DFT results

As2CuSc6 (P-62m, #189) / r²SCAN / plasma frequency: 2.25 eV / rms Fermi velocity: 2.74 ×10⁵ m/s / resistivity times mean free path: 27.4 ×10⁻¹⁶ Ω m² / lowest plasma frequency: 1.59 eV / highest plasma frequency: 3.17 eV / resistivity times mean free path along best axis: 14.0 ×10⁻¹⁶ Ω m²
FeIr5 (P-62m, #189) / r²SCAN / plasma frequency: 3.52 eV / rms Fermi velocity: 2.41 ×10⁵ m/s / resistivity times mean free path: 10.9 ×10⁻¹⁶ Ω m² / lowest plasma frequency: 2.79 eV / highest plasma frequency: 3.83 eV / resistivity times mean free path along best axis: 9.77 ×10⁻¹⁶ Ω m²
Ni2TaSn (P63/mmc) / r²SCAN / plasma frequency: 3.01 eV / rms Fermi velocity: 2.89 ×10⁵ m/s / resistivity times mean free path: 16.4 ×10⁻¹⁶ Ω m² / lowest plasma frequency: 2.84 eV / highest plasma frequency: 3.09 eV / resistivity times mean free path along best axis: 16.0 ×10⁻¹⁶ Ω m²
Ag2BSe4Sr (I222, #23) / r²SCAN / plasma frequency: 2.23 eV / rms Fermi velocity: 3.38 ×10⁵ m/s / resistivity times mean free path: 38.4 ×10⁻¹⁶ Ω m² / lowest plasma frequency: 2.09 eV / highest plasma frequency: 2.38 eV / resistivity times mean free path along best axis: 33.8 ×10⁻¹⁶ Ω m²
CGaSm3 (Pm-3m, #221) / r²SCAN / plasma frequency: 1.35 eV / rms Fermi velocity: 2.70 ×10⁵ m/s / resistivity times mean free path: 77.0 ×10⁻¹⁶ Ω m²
CuGdGe (P63/mmc, #194) / r²SCAN / plasma frequency: 2.40 eV / rms Fermi velocity: 4.53 ×10⁵ m/s / resistivity times mean free path: 44.5 ×10⁻¹⁶ Ω m² / lowest plasma frequency: 1.11 eV / highest plasma frequency: 2.84 eV / resistivity times mean free path along best axis: 32.1 ×10⁻¹⁶ Ω m²
AuNi4Pu (F-43m, #216) / r²SCAN / plasma frequency: 2.42 eV / rms Fermi velocity: 2.49 ×10⁵ m/s / resistivity times mean free path: 23.9 ×10⁻¹⁶ Ω m² / spin polarisation of current: -3 %
Mn2TaSe4 (P-1) / r²SCAN / plasma frequency: 0.55 eV / rms Fermi velocity: 2.05 ×10⁵ m/s / resistivity times mean free path: 361 ×10⁻¹⁶ Ω m² / lowest plasma frequency: 0.37 eV / highest plasma frequency: 0.72 eV / resistivity times mean free path along best axis: 255 ×10⁻¹⁶ Ω m²
Au2Ga2Mg3 (Cmmm, #65) / r²SCAN / plasma frequency: 7.66 eV / rms Fermi velocity: 11.8 ×10⁵ m/s / resistivity times mean free path: 10.4 ×10⁻¹⁶ Ω m² / lowest plasma frequency: 7.42 eV / highest plasma frequency: 8.02 eV / resistivity times mean free path along best axis: 9.71 ×10⁻¹⁶ Ω m²
Nb2W3Mo3 (Immm) / r²SCAN / plasma frequency: 6.96 eV / rms Fermi velocity: 8.41 ×10⁵ m/s / resistivity times mean free path: 9.15 ×10⁻¹⁶ Ω m² / lowest plasma frequency: 6.54 eV / highest plasma frequency: 7.16 eV / resistivity times mean free path along best axis: 8.70 ×10⁻¹⁶ Ω m²
PtAuGe3 (C2/m) / r²SCAN / plasma frequency: 4.53 eV / rms Fermi velocity: 6.45 ×10⁵ m/s / resistivity times mean free path: 16.4 ×10⁻¹⁶ Ω m² / lowest plasma frequency: 3.47 eV / highest plasma frequency: 5.55 eV / resistivity times mean free path along best axis: 11.4 ×10⁻¹⁶ Ω m²
AgZn5 (Amm2, #38) / r²SCAN / plasma frequency: 7.84 eV / rms Fermi velocity: 12.9 ×10⁵ m/s / resistivity times mean free path: 10.9 ×10⁻¹⁶ Ω m² / lowest plasma frequency: 7.64 eV / highest plasma frequency: 8.14 eV / resistivity times mean free path along best axis: 10.1 ×10⁻¹⁶ Ω m²
GeIrV2 (P21/m, #11) / r²SCAN / plasma frequency: 2.82 eV / rms Fermi velocity: 2.73 ×10⁵ m/s / resistivity times mean free path: 19.1 ×10⁻¹⁶ Ω m² / lowest plasma frequency: 1.93 eV / highest plasma frequency: 3.47 eV / resistivity times mean free path along best axis: 12.8 ×10⁻¹⁶ Ω m²
Au2RuZr (P4/mmm, #123) / r²SCAN / plasma frequency: 2.60 eV / rms Fermi velocity: 5.19 ×10⁵ m/s / resistivity times mean free path: 44.5 ×10⁻¹⁶ Ω m² / lowest plasma frequency: 2.55 eV / highest plasma frequency: 2.69 eV / resistivity times mean free path along best axis: 43.2 ×10⁻¹⁶ Ω m²
YNi4In8 (I4/mmm) / r²SCAN / plasma frequency: 4.02 eV / rms Fermi velocity: 5.42 ×10⁵ m/s / resistivity times mean free path: 18.4 ×10⁻¹⁶ Ω m² / lowest plasma frequency: 3.97 eV / highest plasma frequency: 4.05 eV / resistivity times mean free path along best axis: 16.7 ×10⁻¹⁶ Ω m²
Mn12P5 (I4/m, #87) / r²SCAN / plasma frequency: 2.08 eV / rms Fermi velocity: 2.28 ×10⁵ m/s / resistivity times mean free path: 27.5 ×10⁻¹⁶ Ω m² / lowest plasma frequency: 2.05 eV / highest plasma frequency: 2.15 eV / resistivity times mean free path along best axis: 24.9 ×10⁻¹⁶ Ω m²